At the PBE level, the point defect V_{Ti}[0] in titanium mononitride (simulation box of 32 atoms) shows a density of states within about 0.4 eV of the Fermi energy of 0.412 states/eV per atom. At the vdW-DF-cx level, the point defect P_{Ge} in Si2CGe [Pmc21] (dopant: P, 25%) shows a density of states within about 0.4 eV of the Fermi energy of 0.173 states/eV per atom. According to WC, the point defect In_{Ti} (site 2 of 2) in NbTi3O8 [Cmmm] (1 out of 6) has a density of states within about 0.4 eV of the Fermi energy of 0.397 states/eV per atom. According to SCAN, the point defect S_{As} in InGaNAs [P3m1] (dopant: S, 25%) has a density of states within about 0.4 eV of the Fermi energy of 0.215 states/eV per atom. At the AM05 level, Ru9Hg3B2C [P-3m1] shows a density of states within about 0.4 eV of the Fermi energy of 1.258 states/eV per atom, a spin polarisation near the Fermi level of -2.44 % and a largest single-site spin moment (m_max) of 0.095 μ_B. According to PBEsol, the point defect Sn_{Si} in Zr4Co7Si6 [Im-3m] (dopant: Sn, 16.7%) has a density of states within about 0.4 eV of the Fermi energy of 0.417 states/eV per atom. According to r2SCAN, Cu2TlSe2 [I4/mmm] has a density of states within about 0.4 eV of the Fermi energy of 0.486 states/eV per atom. At the PBEsol level, the point defect S_{P} (next to 6 Ru and 3 Sc) in ScRuP [P-62m] (dopant: S, 16.7%) shows a density of states within about 0.4 eV of the Fermi energy of 0.432 states/eV per atom. According to GFN1-xTB (tight binding), In substituting for Ti in TiPtS4 [P-3m1] (1 in 4) (remark: doubtful: it relaxed to a cell whose proportions differ from the given one's by over 8%) has a density of states within about 0.4 eV of the Fermi energy of 0.622 states/eV per atom. According to r2SCAN, a neutral Cu-on-Au antisite in AuCuSn2 [P-6m2] (32-atom cell) (remark: doubtful) has a density of states within about 0.4 eV of the Fermi energy of 0.299 states/eV per atom. According to PBE, the point defect P_{Si} in Si4GeC3 [P-43m] (dopant: P, 25%) has a density of states within about 0.4 eV of the Fermi energy of 0.145 states/eV per atom. According to PBE, Nb3TiO8 [Cmmm] has a density of states within about 0.4 eV of the Fermi energy of 0.519 states/eV per atom.